Calculated properties

r2SCAN+rVV10 predicts that a tetragonal P4mm PbZr0.5Ti0.5O3(001) ferroelectric capacitor with Cr(001) electrodes under short-circuit boundary conditions (17 cation planes thick, ending in (Zr,Ti)O2, ordered alloy, bcc Cr strained to fit the film, abrupt single-domain model, at the interface that the polarization points away from) (remark: not checked against measurements) has an areal density of contacts from the film's Zr to the electrode's Cr of 15.7 per nm², a shortest length of contacts from the film's Zr to the electrode's Cr of 3.07 Å and a mean length of contacts from the film's Zr to the electrode's Cr of 3.14 Å.